With DFT-r2SCAN, we obtain for Ta at the Σ9 (111)/(1̄1̄5)[11̄0] ATGB of fcc Cu (most favorable segregation site, 1 solute per 1.00 nm²) a shortest Ta-Cu distance from the solute of 2.56 Å, a Bader charge of solute Ta of 1.18 e and a Voronoi volume of the Ta solute of 13.3 Å^3.
With r²SCAN with semicore states, we obtain for an In atom (bonded to 6 O at 2.07 to 2.48 Å) in amorphous oxide with a metal composition of In:Ga:Zn = 4:1:1 (pristine, quenched model 5) (remark: such values missed their lab check, which had only other elements; a learned potential made the glass) a ¹¹⁵In C_Q of -168 MHz.
Calculations on the product complex of the gas-phase protolysis Ni(CH2CHCH2)Cp + HN(CH3)2 → Ni(N(CH3)2)Cp + CH3CHCH2 (calculated as a singlet) with r²SCAN-D4//ωB97X-D3(BJ) (remark: not checked against measurements) yield an enthalpy change from the free reactants at 298 K of 3.2 kJ mol⁻¹.
Calculations on the reaction intermediate for Si–O bond cleavage by HF₂⁻ in the SiO₂ cluster model Si(OH)₂F-OSi(OH)₃ in aqueous solution (2 further explicit waters, etchant at 1 mol/L, associative path; at this point: adduct) with ωB97M-V/SMD//B3LYP-D4 yield a Wiberg bond index (WBI) for the Si-O bond to the departing group of 0.66, a partial charge on the central Si from IAO population analysis of 1.96 e and a leaving O atom charge (IAO) of -1.03 e.
With r²SCAN+rVV10, we obtain for the reaction N2H4(g) → NH2* + NH2* (dissociative adsorption; NH2 goes to the N atom and NH2 to the In atom) at two bonded surface atoms (bare In and bare N) on bare InN(101̄0) surface (1.61 nm² slab cell) a QTAIM (Bader) charge of the reacting In atom at the transition state of 1.58 e.
Calculations on the surface reaction Rh(acetylacetonate)* + O* → Rh* + CH₃C(O)₂CHC(CH₃)O* on Rh(100) (acac: acetylacetonate) with harmonic transition-state theory on rev-vdW-DF2 (remark: this method missed its lab check on barriers) yield a log10(k_f/s⁻¹) at 200 °C, per site at unit coverages of -3.7, a log10(k_f/s⁻¹) at 300 °C, per site at unit coverages of -0.8, a log10(k_f/s⁻¹) at 400 °C, per site at unit coverages of 1.2 and a log10 of the reverse reaction rate per site in s⁻¹ at unit coverages and 300 °C of 6.4.
Calculations on O on P's site next to Si on In's site in zinc-blende InP in F-43m (charge +1, spin 1/2, about Cs symmetry, nucleus: In with 3 P at 2.54 to 2.56 Å, with the most spin, mean of 2 alike) with DFT-HSE06 (remark: this charge is never the stable one) yield an atomic spin population (Voronoi partitioning) of 0.217 electrons, a PAW-sphere s spin population of the atom of 0.040 electrons, a p-orbital spin population in the atom's PAW sphere of 0.118 electrons and a N_d↑ − N_d↓ in the atom's PAW sphere of 0.003 electrons.
With RPBE ΔSCF on r²SCAN+rVV10 geometries, we obtain for a surface Co atom (bonded to 7 Si, and to I of the adsorbate; 0.6 Å below the adsorbate-free surface's top heavy atom) beside reacted TiI4 (split into I3Ti (on Co and Si) and I (on Co and Si)) on uncovered (111) face of CoSi₂ with a terminal silicon–cobalt–silicon trilayer (adsorbate coverage of 0.91 per nm²) (remark: its lab check passed, but had no case like this; its calibration, in a metal, may not carry over; other products may be lower) a BE(Co 2p3/2) relative to the Fermi edge with single-line experimental calibration of 778.41 eV.
With HSE06-D3(BJ)//r²SCAN+rVV10, we obtain for the etch step (*N)2SiF2 + HCl(g) → (*N)SiClF2 + *NH (HCl breaking the Si-N back bond; once the site has reacted with 1 HF; the site also has a dative bond to *NH2) on β-Si₃N₄ (0001) slab with 6.0 surface NH₂ and 6.0 surface NH per square nanometer (lateral cell area of 1.50 nm²) (remark: not checked against measurements) a reaction energy with the separated reactants as the zero of energy of 0.19 eV.
Calculations on a Cr-on-Ge substitution in rutile GeO₂ (charge -1, spin 3/2, about D2h symmetry, nucleus: Ge with 6 O at 1.84 to 1.92 Å, 2.86 Å from the atom with the most spin, mean of 2 alike) with DD-PBE0 on HSE06 geometries (remark: the isotropic part lacks core polarization) yield an isotropic hyperfine coupling A_iso of the ⁷³Ge nucleus of -6.58 MHz and a b(⁷³Ge) (hyperfine tensor with A∥ = a + 2b) of -0.17 MHz.
Calculations on Ge(100) slab with S surface coverage of 9.4 atoms per square nanometre, built from the bare p(2×2) surface with buckled dimers (lateral cell area of 1.28 nm²) with r²SCAN+rVV10 (remark: a rebuilt layer, which a real surface needn't reach; this method missed its lab check on level shifts) yield a vacuum level shift relative to the unmodified surface, referenced to the electrostatic potential deep in the slab of 1.29 eV.
With B3LYP-D4/C-PCM, we obtain for the transition state in the aqueous oxidation of the Si-Si bond of SiH(OSiH3)2-SiH3 (a cluster model of silicon's native oxide) by H2O2 with HCl (3 further explicit waters, etchant at 1 mol/L, its parts already together, one-step oxidation; at this point: 2 Si-O bonds form, Si-Si breaks, O-O breaks and 3 H transfers) a Si–Si_LG distance (LG: leaving group) of 2.412 Å, a modulus of the imaginary frequency ω_i of 392 cm-1, a length of the forming Si–O bond of 1.856 Å and a ∠(forming bond, bond to LG) of 76 deg.